[r2SCAN molecular dynamics] initially bare Al(111), then modified (added F: 4.8 per nm²), recoil ejection of AlF from the surface, kick along the outward normal to the group AlF as a whole, which has 3 Al-F bonds to the surface and whose Al lies 1.63 Å below the highest atom, 0.83 nm² cell at 0 K, one trajectory after a recoil of 9.877 eV: kinetic energy of AlF along the surface normal at t = 8.36 fs = 7.94 eV, kinetic energy of AlF along the surface normal at t = 19.22 fs = 4.37 eV, kinetic energy of AlF along the surface normal at t = 31.78 fs = 2.18 eV, kinetic energy of AlF along the surface normal at t = 54.12 fs = 0.79 eV, kinetic energy of AlF along the surface normal at t = 79.72 fs = 0.86 eV